When orthorhombic CsErTe3Zn (space group Cmcm) is calculated with HSE06+D3, the formation energy per atom is -1.27 eV per atom.
When Cu3Au-type Pt3Ti is calculated with r²SCAN, the formation energy per atom is -0.92 eV per atom.
When orthorhombic GaS6Y3 (space group Cmc21) is calculated with r²SCAN, the formation energy per atom is -2.02 eV per atom.
We ran r²SCAN on tetragonal CdMgO2 (space group I41/amd) and found that its formation energy per atom is -2.03 eV per atom.
We ran r²SCAN on tetragonal AlLiOY2 (space group P4/mmm) and found that its formation energy per atom is -1.50 eV per atom.
We ran r2SCAN+U on orthorhombic CuO4Y2 (space group Cmce) and found that its formation energy per atom is -3.04 eV per atom.
We ran r²SCAN on orthorhombic CaGe2La (space group Amm2) and found that its formation energy per atom is -0.83 eV per atom.
When orthorhombic Dy4HgS2 (space group Cmcm) is calculated with r²SCAN, the formation energy per atom is -1.53 eV per atom.
When monoclinic Co2Fe8Ge (space group C2/m) is calculated with r²SCAN, the formation energy per atom is -0.07 eV per atom.
When monoclinic FeNbTe3 (space group P21/m) is calculated with r2SCAN+rVV10, the formation energy per atom is -0.36 eV per atom.
We ran HSE06 on pyrochlore Y2Ti2O7 (space group Fd-3m) and found that its formation energy per atom is -3.50 eV per atom. Measurements on Y2Ti2O7 (Fd-3m) find a formation enthalpy of -3874 kJ/mol, or -3.65 eV/atom (298 K).
We ran r²SCAN on trigonal AlCo3Fe5Nb3 (space group P3m1) and found that its formation energy per atom is -0.09 eV per atom.
We ran r2SCAN+rVV10 on GaInO3 II and found that its formation energy per atom is -2.03 eV per atom.
When monoclinic GeO6Si2 (space group C2) is calculated with r²SCAN, the formation energy per atom is -2.59 eV per atom.
We ran r²SCAN on SrPo (space group Fm-3m) and found that its formation energy per atom is -1.77 eV per atom.
When orthorhombic IrO6Y2 (space group P212121) is calculated with r²SCAN, the formation energy per atom is -2.51 eV per atom.